Computed values

Pb substituting for Se (site 2 of 2) in SeO2 [Pmc21] (6.25% Pb) was studied in rVV10, where its mean distance from the doped site to its 3 nearest neighbours equals 2.214 Å and its change in volume per atom equals 2.675 %.

Within r2SCAN, antimony substituting for sulfur (site 1 of 3) in Ba1 Cu3 In1 S4 [Ama2, #40] (1 in 16) (remark: doubtful: the result may have an error that comes from the set-up or the analysis) is found to have a mean distance from the doped site to its 3 nearest neighbours of 2.567 Å.

Indium substituting for boron (site 3 of 3) in Al1 B1 N2 [Imm2, #44] (12.5% In) was studied in r²SCAN+D3(BJ), where its mean distance from the doped site to its 3 nearest neighbours equals 2.102 Å and its change in volume per atom equals -3.392 %.

Rhodium substituting for tellurium (3-fold site) in As2 Ge1 Te4 [R3̄m, #166] (1 in 16) was studied in r²SCAN+rVV10, where its mean distance from the doped site to its 3 nearest neighbours equals 2.486 Å and its change in volume per atom equals -4.733 %.

Within r2SCAN, chlorine substituting for oxygen (next to 1 Ca and 2 Sn) in Ca1 K2 O4 Sn1 [P2/m, #10] (1 in 16) (remark: doubtful: the result may have an error that comes from the set-up or the analysis) is found to have a mean distance from the doped site to its 3 nearest neighbours of 2.725 Å.

Within r2SCAN, oxygen substituting for fluorine (site 1 of 3) in Ca1 F5 Pd1 [C2/c, #15] (5% O) (remark: doubtful: the cells may be in different spin or electronic states, so their differences needn't come from the stated change) is found to have a mean distance from the doped site to its 3 nearest neighbours of 2.074 Å and a change in volume per atom of -6.150 %.

Within r²SCAN+rVV10, antimony substituting for sulfur (site 1 of 4) in Mo1 S2 Se2 Sn1 [P1, #1] (1 in 12) is found to have a mean distance from the doped site to its 3 nearest neighbours of 2.630 Å and a change in volume per atom of 2.539 %.

Within r2SCAN, Br substituting for O (site 2 of 4) in α-Cu3V2O8 [P-1] (1 in 16) is found to have a mean distance from the doped site to its 3 nearest neighbours of 2.558 Å and a change in volume per atom of 22.27 %.

Within r2SCAN, Bi substituting for S (next to 3 Ti) in a sheet of ZrTi2Sn2S10 (1 in 30) (remark: doubtful: a label or description may not fit the structure that was computed) is found to have a mean distance from the doped site to its 3 nearest neighbours of 2.823 Å.

Within r²SCAN+D3(BJ), antimony substituting for sulfur (site 5 of 10) in Mo2 Nb1 S10 Ta2 [P1, #1] (1 in 20) (remark: doubtful: a label or description may not fit the structure that was computed) is found to have a mean distance from the doped site to its 3 nearest neighbours of 2.895 Å.

Within r2SCAN, Li substituting for Zn in MgZnGa [P-6m2] (1 in 12) (remark: doubtful: the cell's symmetry or starting geometry may have kept it from a lower structure) is found to have a mean distance from the doped site to its 3 nearest neighbours of 2.486 Å.

Sb substituting for Se (site 3 of 7) in TiSn3SSe7 [Pm] (1 in 14) was studied in r²SCAN+D3(BJ) (remark: doubtful: a label or description may not fit the structure that was computed), where its mean distance from the doped site to its 3 nearest neighbours equals 2.624 Å.

P substituting for Se (site 4 of 4) in BaGe3Se4 [Pm] (1 in 16) was studied in PBEsol (remark: doubtful: the cells may differ in a second way, such as a distortion that only some of them made, so their differences needn't come from the stated change), where its mean distance from the doped site to its 3 nearest neighbours equals 2.559 Å and its change in volume per atom equals -2.181 %.